Computed values

Calculations on trigonal RuNi₃Pt₂ in No. 156 with GAM yield a mean density of states in a window of roughly ±0.2 eV centred on E_F of 1.605 states/eV per atom, a degree of spin polarisation around E_F of -49.30 % and a largest local spin magnetic moment μ_spin of 0.783 μ_B.